{"formula": "HeLa2Ru4P4", "sg": "Pm, No. 6", "case": "treated as non-magnetic", "xc": "DFT (r2SCAN)", "crystallographic density D_x [g/cm³]": 6.86, "E_coh per atom [eV atom⁻¹]": 5.19, "electronic density of states at the Fermi level N(E_F) [per eV per atom]": 0.306}
{"formula": "Sc2Mg2O5", "sg": "Cmcm, No. 63", "xc": "DFT (r2SCAN)", "crystallographic density D_x [g/cm³]": 3.82, "energy above the lowest-energy combination of other phases [meV atom⁻¹]": 102, "E_coh per atom [eV atom⁻¹]": 6.21}
{"formula": "BeAg2SiO4", "sg": "I-42d, No. 122", "xc": "DFT (r2SCAN)", "crystallographic density D_x [g/cm³]": 5.59, "energy above the lowest-energy combination of other phases [meV atom⁻¹]": 82, "E_coh per atom [eV atom⁻¹]": 5.04}
{"formula": "Ru3Ta2La", "sg": "P4/mmm, No. 123", "xc": "DFT (r2SCAN)", "crystallographic density D_x [g/cm³]": 12.46, "energy above the lowest-energy combination of other phases [meV atom⁻¹]": 47, "E_coh per atom [eV atom⁻¹]": 6.80, "electronic density of states at the Fermi level N(E_F) [per eV per atom]": 0.61}
{"formula": "Rb2In3Re5O20", "sg": "C2/c", "xc": "DFT (r2SCAN)", "crystallographic density D_x [g/cm³]": 5.41, "energy above the lowest-energy combination of other phases [meV atom⁻¹]": 117, "E_coh per atom [eV atom⁻¹]": 5.21}
{"formula": "Ti4N3", "sg": "I4132", "xc": "DFT (r2SCAN)", "crystallographic density D_x [g/cm³]": 5.14, "energy above the lowest-energy combination of other phases [meV atom⁻¹]": 24, "E_coh per atom [eV atom⁻¹]": 6.47, "electronic density of states at the Fermi level N(E_F) [per eV per atom]": 0.65}
{"formula": "Ti7AcRb32O31F", "sg": "P1, No. 1", "xc": "DFT (r2SCAN)", "crystallographic density D_x [g/cm³]": 4.01, "energy above the lowest-energy combination of other phases [meV atom⁻¹]": 17, "E_coh per atom [eV atom⁻¹]": 4.27}
{"formula": "SiO2", "sg": "C2/m, No. 12", "xc": "r2SCAN+rVV10", "crystallographic density D_x [g/cm³]": 2.28, "energy above the lowest-energy combination of other phases [meV atom⁻¹]": 39, "E_coh per atom [eV atom⁻¹]": 6.52, "measured": "SiO2 (hexagonal): density = 2650 kg/m³, or 2.65 g/cm³ (298 K); SiO2 (phase not stated): cohesive energy = 445.8 kcal/mol (atomization energy per formula unit)"}
{"formula": "Ru2ScHo2Si3", "sg": "Cmcm, No. 63", "xc": "DFT (PBEsol)", "crystallographic density D_x [g/cm³]": 7.69, "energy above the lowest-energy combination of other phases [meV atom⁻¹]": 17, "electronic density of states at the Fermi level N(E_F) [per eV per atom]": 0.45}
{"formula": "HfLaAsS2", "sg": "Pnma, No. 62", "xc": "r2SCAN+rVV10", "crystallographic density D_x [g/cm³]": 6.82, "energy above the lowest-energy combination of other phases [meV atom⁻¹]": 85, "E_coh per atom [eV atom⁻¹]": 5.88, "electronic density of states at the Fermi level N(E_F) [per eV per atom]": 0.07}
{"formula": "TaPt7", "sg": "P4/mmm", "xc": "DFT (r2SCAN)", "crystallographic density D_x [g/cm³]": 20.78, "energy above the lowest-energy combination of other phases [meV atom⁻¹]": 48, "E_coh per atom [eV atom⁻¹]": 6.39, "electronic density of states at the Fermi level N(E_F) [per eV per atom]": 0.83}
{"formula": "ZnB6N6", "sg": "P31m, No. 157", "xc": "DFT (r2SCAN)", "crystallographic density D_x [g/cm³]": 1.78, "energy above the lowest-energy combination of other phases [meV atom⁻¹]": 92, "E_coh per atom [eV atom⁻¹]": 6.36}